DFT results

- Sr6Ru2ZnO12 (space group C2/m), -2.4% biaxial strain in the (001) plane: DFT-PBEsol d_max from Sr to its first coordination shell 2.810 Å, strain perpendicular to the (001) plane 1.988 %
- trigonal K3NaSe2O8: DFT-PBEsol effective mass of electrons 0.55 m_0
- Si3GeN4SeO (space group P1, no. 1), -1.5% biaxial strain parallel to (100): CHGNet 0.3.0+D3(BJ) (machine-learned potential) strain energy per atom 3.943 meV per atom, average in-plane stress (σxx + σyy)/2 (tensile > 0) -3.199 GPa
- Ge3SiO8 (space group Cmmm, no. 65), +1% biaxial strain parallel to (100): PBE0@PBE theoretical lowest direct bandgap 4.199 eV
- Fe (space group Im-3m, no. 229), non-spin-polarized: rSCAN electronic density of states near the Fermi level (within about 0.4 eV) 2.678 states/eV per atom
- CdZn3S3Se (space group P3m1, no. 156): Stillinger-Weber (force field) stiffness matrix element C44 33.29 GPa, νH 0.302, longitudinal wave speed cL in a polycrystal 5.255 km/s, isotropic aggregate VS 2.796 km/s, Debye temperature (elastic) 333.0 K
- MgCdSn2O6 (space group R3, no. 146): SevenNet-0+D3(BJ) (machine-learned potential) GH 54.19 GPa, isotropic Young's modulus in the Voigt–Reuss–Hill (VRH) scheme 144.2 GPa, stiffness matrix element C11 254.2 GPa, stiffness matrix element C12 129.7 GPa, stiffness matrix element C13 91.58 GPa, stiffness matrix element C33 175.3 GPa
- SnSi3 (space group P-4m2, no. 115), uniaxial [110] strain of +2.25%: PET-OMat-S (machine-learned potential) lowest optical phonon frequency at Γ (imaginary shown as negative) 99.55 cm-1
- VCo2Au (space group P63mc): DFT-PBE formation enthalpy 0.34 eV per atom
- Ru2Co2Cu3Al7 (space group P4mm, no. 99): DFT-PBE electronic density of states near the Fermi level (within about 0.4 eV) 0.397 states/eV per atom, DOS spin polarization near EF 0.07 %, maximum local spin moment 0.298 Bohr magnetons
- In2AlAs3 (space group I-4m2, no. 119), -2.4% biaxial strain parallel to (110): PET-OMat-S (machine-learned potential) volume 26.7 Å3/atom
- Al4PAs3 (space group R3m, no. 160), -3% biaxial strain parallel to (0001): GFN1-xTB (tight binding) volume 20.7 Å3/atom
- InAlN2 (space group P3m1, no. 156), uniaxial [1-100] strain of +2.25%: GW (G₀W₀@PBE) theoretical band gap 1.75 eV [lab value: Al0.5In0.5N (alloy, wurtzite, P63mc): optical gap = 2.56 eV (film, sputtered on sapphire, degenerate n-type 10^20-10^21 cm-3, Burstein-Moss shifted)]
- La3Fe5SiO14 (space group P3, no. 143): PBE+U maximum local spin moment 4.240 Bohr magnetons
- NbWS4 (space group P-6m2), +3% biaxial strain in the (0001) plane: PBE+D3(BJ) theoretical band gap 0.00 eV
- SiSeI2 (space group C2/m): rev-vdW-DF2 electronic density of states near the Fermi level (within about 0.2 eV) 0.421 states/eV per atom